Computed values

| formula | symmetry | theory | result |
|---|---|---|---|
| CaMg₂BiAs | P3m1 | r²SCAN+rVV10 | abs(CQ) for Bi 187 MHz; highest Bi NQR frequency 31.1 MHz; principal EFG component Vzz at the As site -2.77 ×10²¹ V/m²; quadrupole asymmetry parameter for arsenic 0.00; abs(CQ) for As 20.9 MHz; highest As NQR frequency 10.4 MHz |
| Ca₃GaAlSi₂ | Imm2 | r2SCAN meta-GGA | abs(CQ) for Al 5.25 MHz; highest Al NQR frequency 1.49 MHz |
| Sc3Zr | P63/mmc | r2SCAN meta-GGA | abs(CQ) for Zr 8.74 MHz; highest Zr NQR frequency 2.62 MHz |
| LaPdBeN | P4/nmm | r2SCAN meta-GGA | abs(CQ) for Be 1.11 MHz; highest Be NQR frequency 0.553 MHz; principal EFG component Vzz at the N site -2.25 ×10²¹ V/m²; quadrupole asymmetry parameter for nitrogen 0.00; abs(CQ) for N 1.11 MHz; highest N NQR frequency 0.834 MHz |
| TlPbRuCl₆ | P3̄1c | r²SCAN+rVV10 | abs(CQ) for Ru 195 MHz; highest Ru NQR frequency 58.6 MHz; principal EFG component Vzz at the Cl site 13.2 ×10²¹ V/m²; quadrupole asymmetry parameter for chlorine 0.67; abs(CQ) for Cl 26.1 MHz; highest Cl NQR frequency 14.0 MHz |
| KCu₂H₃Se₂O₁₀ | C2/m | r²SCAN+U | abs(CQ) for Cu 109 MHz; highest Cu NQR frequency 54.9 MHz; principal EFG component Vzz at the Se site -4.39 ×10²¹ V/m²; quadrupole asymmetry parameter for selenium 0.87 |
| BaSrPd2Al4 | Amm2 | r2SCAN meta-GGA | abs(CQ) for Sr 53.0 MHz; highest Sr NQR frequency 8.14 MHz |
| LiCuTe | P4/nmm | r2SCAN meta-GGA | abs(CQ) for Cu 3.91 MHz; highest Cu NQR frequency 1.96 MHz; principal EFG component Vzz at the Te site 5.16 ×10²¹ V/m²; quadrupole asymmetry parameter for tellurium 0.00 |
| Ca₂CoVO₆ | P2₁/m | r²SCAN+U | abs(CQ) for V 4.97 MHz; highest V NQR frequency 1.06 MHz |
| TaOSe | P2₁/c | r²SCAN+rVV10 | abs(CQ) for O 1.63 MHz; highest O NQR frequency 0.474 MHz; principal EFG component Vzz at the Se site 8.08 ×10²¹ V/m²; quadrupole asymmetry parameter for selenium 0.27 |
| Co₂Zn | I4/mmm | r2SCAN meta-GGA | abs(CQ) for Zn 3.98 MHz; highest Zn NQR frequency 1.19 MHz |
| Hf₂TiCo₂Si₃ | Cmcm | r2SCAN meta-GGA | abs(CQ) for Ti 15.7 MHz; highest Ti NQR frequency 3.06 MHz; principal EFG component Vzz at the Co site -3.94 ×10²¹ V/m²; quadrupole asymmetry parameter for cobalt 0.93; abs(CQ) for Co 40.0 MHz; highest Co NQR frequency 7.78 MHz |
| La₂RuPdC | P4/mmm | r2SCAN meta-GGA | abs(CQ) for Ru 368 MHz; highest Ru NQR frequency 110 MHz; principal EFG component Vzz at the Pd site 4.96 ×10²¹ V/m²; quadrupole asymmetry parameter for palladium 0.00; abs(CQ) for Pd 79.2 MHz; highest Pd NQR frequency 23.8 MHz |
| Ce₃CuGeS₇ | P6₃ | r2SCAN meta-GGA | abs(CQ) for Ge 9.16 MHz; highest Ge NQR frequency 1.53 MHz |
| Ba₂NiGe | R3m | r²SCAN+rVV10 | abs(CQ) for Ge 6.59 MHz; highest Ge NQR frequency 1.10 MHz |
| La₂Au₄AlGe₃ | P4̄m2 | r2SCAN meta-GGA | abs(CQ) for Al 8.28 MHz; highest Al NQR frequency 2.48 MHz |